Computed values

At the rev-vdW-DF2 level, substitutional Ag on the Cd site in hexagonal H2CdO2 (ε_biaxial = +1%, strain plane (0001) in the ordered-cell basis, doping level 1/6) shows an a-axis length of 3.578 Å, a c lattice constant of 4.549 Å, an average of the 6 shortest interatomic distances from the doping site of 2.350 Å and a volumetric strain based on volume per atom of -0.596 %.
According to PBE+D3(BJ), W2Se3S in Cm has a static dielectric constant of 13.